First-principles data

At the PBEsol+DMFT level, FeSi (Pm-3m) (+2% biaxial strain in the (001) plane) shows a largest paramagnetic-state d-shell local moment at long times of 0.089 Bohr magnetons, a maximum equal-time d-shell moment of 1.570 Bohr magnetons and a mass enhancement factor of 1.280. At the PBEsol+DMFT level, monoclinic Mn$_{2}$GaC (C2/m, monoclinic) shows a largest paramagnetic-state d-shell local moment at long times of 1.645 Bohr magnetons, a maximum equal-time d-shell moment of 2.455 Bohr magnetons and a mass enhancement factor of 4.010. According to PBEsol+DMFT, TaWPd6 (Cmmm) has a largest paramagnetic-state d-shell local moment at long times of 0.025 Bohr magnetons, a maximum equal-time d-shell moment of 0.781 Bohr magnetons and a mass enhancement factor of 1.016. At the PBEsol+DMFT level, Fe7Ga (I4/mmm) (+1.5% biaxial strain in the (110) plane) shows a largest paramagnetic-state d-shell local moment at long times of 2.323 Bohr magnetons and a maximum equal-time d-shell moment of 2.614 Bohr magnetons. According to PBEsol+DMFT, tetragonal V$_{2}$Co (I4/mcm, tetragonal) has a largest paramagnetic-state d-shell local moment at long times of 0.246 Bohr magnetons, a maximum equal-time d-shell moment of 1.916 Bohr magnetons and a mass enhancement factor of 1.321. According to PBEsol+DMFT, orthorhombic ErCoAg (Imma, orthorhombic) has a largest paramagnetic-state d-shell local moment at long times of 0.516 Bohr magnetons, a maximum equal-time d-shell moment of 1.524 Bohr magnetons and a mass enhancement factor of 1.687. According to PBEsol+DMFT, trigonal ZrNbS$_{3}$Te (P3m1, trigonal) has a largest paramagnetic-state d-shell local moment at long times of 0.268 Bohr magnetons, a maximum equal-time d-shell moment of 1.696 Bohr magnetons and a mass enhancement factor of 1.149. According to PBEsol+DMFT, ScNi2Zn (Immm) has a largest paramagnetic-state d-shell local moment at long times of 0.084 Bohr magnetons, a maximum equal-time d-shell moment of 0.974 Bohr magnetons and a mass enhancement factor of 1.216. According to PBEsol+DMFT, tetragonal RhNiZn$_{2}$ (I4/mmm, tetragonal) has a largest paramagnetic-state d-shell local moment at long times of 0.080 Bohr magnetons, a maximum equal-time d-shell moment of 1.014 Bohr magnetons and a mass enhancement factor of 1.338. At the PBEsol+DMFT level, orthorhombic FeAu$_{3}$ (Pmmn, orthorhombic) shows a largest paramagnetic-state d-shell local moment at long times of 2.798 Bohr magnetons and a maximum equal-time d-shell moment of 2.887 Bohr magnetons. At the PBEsol+DMFT level, rhombohedral NbTiCN (R3m, rhombohedral) (external pressure of 7.5 GPa) shows a largest paramagnetic-state d-shell local moment at long times of 0.071 Bohr magnetons, a maximum equal-time d-shell moment of 1.634 Bohr magnetons and a mass enhancement factor of 1.091. At the PBEsol+DMFT level, VS (Pnma) (-0.5% biaxial strain in the (001) plane) shows a largest paramagnetic-state d-shell local moment at long times of 0.376 Bohr magnetons, a maximum equal-time d-shell moment of 1.876 Bohr magnetons and a mass enhancement factor of 1.458. At the PBEsol+DMFT level, tetragonal CoMn$_{3}$Ni$_{4}$ (P4/mmm, tetragonal) (+0.8% [110] uniaxial strain) (remark: not the ground state) shows a largest paramagnetic-state d-shell local moment at long times of 2.322 Bohr magnetons and a maximum equal-time d-shell moment of 2.881 Bohr magnetons. According to PBEsol+DMFT, orthorhombic Zr$_{6}$MnFe$_{2}$Rh$_{3}$ (Cmmm, orthorhombic) has a largest paramagnetic-state d-shell local moment at long times of 0.698 Bohr magnetons, a maximum equal-time d-shell moment of 1.857 Bohr magnetons and a mass enhancement factor of 1.607. According to PBEsol+DMFT, PdSbAs (Pmn21) (+1.6% biaxial strain in the (001) plane) has a largest paramagnetic-state d-shell local moment at long times of 0.021 Bohr magnetons, a maximum equal-time d-shell moment of 0.820 Bohr magnetons and a mass enhancement factor of 1.012. According to PBEsol+DMFT, hexagonal MoPtSe$_{4}$ (P$\bar{6}$m2, hexagonal) has a largest paramagnetic-state d-shell local moment at long times of 0.084 Bohr magnetons, a maximum equal-time d-shell moment of 1.772 Bohr magnetons and a mass enhancement factor of 1.007. At the PBEsol+DMFT level, TaW3Nb2 (Cmm2) (on the lattice of TaW3Mo2) shows a largest paramagnetic-state d-shell local moment at long times of 0.111 Bohr magnetons, a maximum equal-time d-shell moment of 1.727 Bohr magnetons and a mass enhancement factor of 1.046. At the PBEsol+DMFT level, MoV2S6 (R-3) shows a largest paramagnetic-state d-shell local moment at long times of 0.358 Bohr magnetons, a maximum equal-time d-shell moment of 1.846 Bohr magnetons and a mass enhancement factor of 1.306. According to PBEsol+DMFT, tetragonal ScNb$_{2}$Mn$_{3}$ (P4/mmm, tetragonal) (external pressure of 8 GPa) (remark: doubtful: the result may owe much to the strain of another method's geometry) has a largest paramagnetic-state d-shell local moment at long times of 0.483 Bohr magnetons, a maximum equal-time d-shell moment of 1.950 Bohr magnetons and a mass enhancement factor of 1.471. At the PBEsol+DMFT level, cubic Sc$_{2}$RuCo (Fm$\bar{3}$m, cubic) shows a largest paramagnetic-state d-shell local moment at long times of 0.181 Bohr magnetons, a maximum equal-time d-shell moment of 1.424 Bohr magnetons and a mass enhancement factor of 1.195. According to PBEsol+DMFT, tetragonal TaMnRh$_{2}$ (P4/mmm, tetragonal) has a largest paramagnetic-state d-shell local moment at long times of 2.601 Bohr magnetons and a maximum equal-time d-shell moment of 3.029 Bohr magnetons. According to PBEsol+DMFT, tetragonal LaTi$_{5}$Al$_{4}$ (P4/mmm, tetragonal) has a largest paramagnetic-state d-shell local moment at long times of 0.289 Bohr magnetons, a maximum equal-time d-shell moment of 1.679 Bohr magnetons and a mass enhancement factor of 1.236. At the PBEsol+DMFT level, Fe6SbSi (P4/mmm) shows a largest paramagnetic-state d-shell local moment at long times of 2.380 Bohr magnetons and a maximum equal-time d-shell moment of 2.610 Bohr magnetons. According to PBEsol+DMFT, cubic Mo$_{6}$SiAs (Pm$\bar{3}$, cubic) has a largest paramagnetic-state d-shell local moment at long times of 0.048 Bohr magnetons, a maximum equal-time d-shell moment of 1.745 Bohr magnetons and a mass enhancement factor of 1.098. At the PBEsol+DMFT level, tetragonal MnCo$_{2}$FeN (P4/mmm, tetragonal) shows a largest paramagnetic-state d-shell local moment at long times of 2.920 Bohr magnetons and a maximum equal-time d-shell moment of 3.256 Bohr magnetons. At the PBEsol+DMFT level, Cu3Au-type VIr$_{3}$ (external pressure of 6 GPa) shows a largest paramagnetic-state d-shell local moment at long times of 0.141 Bohr magnetons, a maximum equal-time d-shell moment of 1.811 Bohr magnetons and a mass enhancement factor of 1.091. At the PBEsol+DMFT level, tetragonal YTi$_{2}$InC (P4/mmm, tetragonal) shows a largest paramagnetic-state d-shell local moment at long times of 0.299 Bohr magnetons, a maximum equal-time d-shell moment of 1.612 Bohr magnetons and a mass enhancement factor of 1.316. According to PBEsol+DMFT, cubic Co$_{3}$Si (Pm$\bar{3}$m, cubic) (ε$_{biax}$ = +0.75% in the (111) plane) has a largest paramagnetic-state d-shell local moment at long times of 0.499 Bohr magnetons, a maximum equal-time d-shell moment of 1.504 Bohr magnetons and a mass enhancement factor of 1.871. According to PBEsol+DMFT, orthorhombic MoIr$_{5}$ (Cmmm, orthorhombic) (external pressure of 12 GPa) has a largest paramagnetic-state d-shell local moment at long times of 0.094 Bohr magnetons, a maximum equal-time d-shell moment of 1.743 Bohr magnetons and a mass enhancement factor of 1.024. At the PBEsol+DMFT level, cubic Mn$_{3}$ZnC (Pm$\bar{3}$m, cubic) shows a largest paramagnetic-state d-shell local moment at long times of 2.667 Bohr magnetons and a maximum equal-time d-shell moment of 3.067 Bohr magnetons. According to PBEsol+DMFT, trigonal VSnS$_{2}$Se$_{2}$ (P$\bar{3}$m1, trigonal) (ε$_{biax}$ = -1% in the (0001) plane) has a largest paramagnetic-state d-shell local moment at long times of 0.882 Bohr magnetons, a maximum equal-time d-shell moment of 1.977 Bohr magnetons and a mass enhancement factor of 1.859. According to PBEsol+DMFT, rhombohedral NbTe$_{2}$H (R3m, rhombohedral) has a largest paramagnetic-state d-shell local moment at long times of 0.019 Bohr magnetons and a maximum equal-time d-shell moment of 1.701 Bohr magnetons.